First-principles data

When ZnHfN2 in I-42d (+1.6% biaxial strain in the (001) plane) is calculated with r2SCAN meta-GGA, the (001) out-of-plane strain is -1.978 %.